Q: What does ωB97M-V/C-PCM//B3LYP-D4 give for the aqueous cleavage of the Si-Si bond of SiH2(SiH3)-SiH3 (a cluster model of silicon) by HF (2 further explicit waters, etchant at 1 mol/L, associative path) (remark: this method missed its lab check)?
A: The relative Gibbs energy of the pre-reactive complex (25 °C, separated reactants as zero) is 35.5 kJ/mol, the free energy of TS1 with respect to the isolated reactants at 25 °C (Si–F formation with 2 H transfers) is 139.6 kJ/mol, the ΔG(INT) vs. separated reactants (adduct, 25 °C) is 135.4 kJ/mol, the Gibbs free energy of TS2 (Si–Si cleavage and H transfer) relative to the separated reactants at 25 °C is 143.2 kJ/mol and the Gibbs free energy of the product complex relative to the separated reactants at 25 °C is -52.8 kJ/mol.